We ran DFT (r2SCAN) on an O atom (bonded to 2 In and 1 Zn at 1.90 to 2.07 Å) in amorphous InGaZnO4 of low density (5.24 g/cm³) (defect-free, quenched sample 7) (remark: such values missed their lab check; a learned potential made the glass) and found that its NQCC C_Q for ¹⁷O is 3.98 MHz and its ηQ is 0.15.